- Ba₄Cu [Fdd2]: r²SCAN formation energy 0.03 eV per atom
- Sr2PtNiO6 [R-3]: HSE06 (remark: doubtful: it includes the strain energy of another functional's geometry) formation energy -1.49 eV per atom